derived from HSE06, and from the study of doping limits (r²SCAN, against HSE06's band edges) predicts that NdZnAsO [P4/nmm] has an energy span from the hole-doping limit to the electron-doping limit of 1.87 eV.
derived from HSE06, and from the study of doping limits (r²SCAN, against HSE06's band edges) gives Mg4ZnO5 [R-3m] an energy span from the hole-doping limit to the electron-doping limit of 3.51 eV.
derived from HSE06, and from the study of doping limits (r²SCAN+rVV10, against HSE06's band edges) predicts that RbYS4 [P4/nbm] has an energy span from the hole-doping limit to the electron-doping limit of 2.10 eV.
derived from HSE06, and from the study of doping limits (r²SCAN, against HSE06's band edges) gives Ag2TiO3 [C2/c] an energy span from the hole-doping limit to the electron-doping limit of 0.62 eV.
derived from HSE06, and from the study of doping limits (r²SCAN, against HSE06's band edges) predicts that Lu2MgTe4 [Fd-3m] has an energy span from the hole-doping limit to the electron-doping limit of 2.35 eV.
derived from HSE06, and from the study of doping limits (r²SCAN, against HSE06's band edges) predicts that lithium indate (LiInO2) [R-3m] has an energy span from the hole-doping limit to the electron-doping limit of 1.77 eV.
derived from HSE06, and from the study of doping limits (r²SCAN+rVV10, against HSE06's band edges) gives MgHg2CdTe4 [I-42m] an energy span from the hole-doping limit to the electron-doping limit of 1.15 eV.
derived from HSE06, and from the study of doping limits (r²SCAN, against HSE06's band edges) gives Cu3PSe2S2 [Pmn21] an energy span from the hole-doping limit to the electron-doping limit of 1.57 eV.